Simulation summary

| compound | symmetry | case | theory | remark | work function [eV] |
|---|---|---|---|---|---|
| Cd5HgO6 | C2/m | (010) surface, 15.0 Å film | optPBE-vdW | - | 5.1 |
| BaS₃Sc₂ | #164 | (112̄0) facet, 5.7 Å thick | r²SCAN+SOC | - | 2.3 |
| SnTa₂ | #139 | (101) facet, 9.8 Å thick | DFT (r2SCAN) | - | 3.3 |
| Hf₂Sc₂Zr | #166 | (101̄1) facet, 8.2 Å thick | DFT (r2SCAN) | - | 3.6 |
| Ba3MgGe2 | Ibam | (100) surface, 11.5 Å film | DFT (LDA) | - | 2.9 |
| PdAg2 | I4/mmm | (001) surface, 17.8 Å film | hybrid DFT (HSE06) | - | 4.2 |
| NbSi₄Ti | #22 | (110) facet, 6.2 Å thick | DFT (PBEsol) | - | 4.2 |
| AuCuGa₂La | #129 | (110) facet, 8.7 Å thick | DFT (LDA) | - | 4.1 |
| GeMn₂ | #139 | (001) facet, 6.1 Å thick | DFT (r2SCAN) | doubtful | 4.3 |
| AsCoNb₄ | #124 | (101) facet, 5.9 Å thick | hybrid DFT (HSE06) | - | 3.9 |
| Cu₃Si | #221 | (111) facet, 6.2 Å thick | hybrid DFT (HSE06) | doubtful | 4.8 |
| Co₂Rh | #129 | (100) facet, 3.9 Å thick | optPBE-vdW | - | 4.7 |
| Mo₄Ta₃ | - | (001) thin film, ~11 Å slab cut parallel to {100} of the cubic parent structure, with W occupying the outermost Mo sites | DFT (LDA) | - | 4.5 |
| Ni₅Pt | #123 | (110) facet, 10.9 Å thick | hybrid DFT (HSE06) | - | 4.6 |
| NiPd₂Te₂ | #72 | (010) facet, 16.9 Å thick | DFT (r2SCAN) | - | 4.6 |
| Ni₂Sc₂Si | #15 | (010) facet, 5.0 Å thick | DFT (PBEsol) | - | 3.7 |
| P₂YZr | #166 | (101̄0) facet, 5.5 Å thick | hybrid DFT (HSE06) | - | 3.9 |
| RuN2 | Pnnm | (100) surface, 10.2 Å film | DFT (r2SCAN) | - | 4.4 |
| HfZn₈ | #139 | (100) facet, 8.3 Å thick | SCAN+rVV10 | - | 4.5 |
| Zn2InAl2 | I4/mmm | (100) surface, 5.9 Å film | r²SCAN+SOC | - | 4.4 |
| PtSc | - | (110) thin film, ≈14 Å thick, Pt → Ni substitution at the outermost Pt sites | DFT (r2SCAN) | - | 3.5 |
| Ag₃Te | #221 | (111) facet, 9.8 Å thick | DFT (PBEsol) | - | 4.6 |
| Al₃Ga₂Zr | #15 | (001) facet, 11.7 Å thick | DFT (LDA) | - | 4.1 |
| TiVMoCo | F-43m | (110) surface, 8.4 Å film | DFT (LDA) | - | 4.9 |